DFT results

Task: estimate the DFT-PBEsol result for B2 CuPd [Pm3̄m].
Answer: bulk modulus 184 GPa

Q: What does PET-OMat-S (machine-learned potential) give for Ga₂MnTa [Cmmm]?
A: The bulk modulus is 122 GPa.

Task: estimate the PET-OMat-S (machine-learned potential) result for PdFe [R3̄m].
Answer: bulk modulus 158 GPa

Q: What does DFT-r2SCAN give for NbBa₂AlO₆ [P4/mmm]?
A: The bulk modulus is 170 GPa.

Q: What does PBE+D3 give for cubic GaN?
A: The bulk modulus is 177 GPa.
Experimentally, GaN (hexagonal, P63mc) has a bulk modulus of 188 GPa.

Task: estimate the PET-OMat-S (machine-learned potential) result for GaB₄N₄P [R3m].
Answer: bulk modulus 237 GPa

Task: estimate the MS2 result for rock-salt LaS [Fm-3m].
Answer: bulk modulus 87 GPa
When LaS (Fm-3m) is measured, the bulk modulus is 89 GPa.

Task: estimate the DFT-r2SCAN result for GaIn₂N₂As [Imm2].
Answer: bulk modulus 112 GPa